Computed values

tetragonal PbTiO3 [P4mm] by RPBE (remark: it relaxed far from the starting structure) => ΔEf -2.18 eV per atom [experiment: formation enthalpy = -1195 kJ/mol, or -2.4765 eV/atom (298 K)]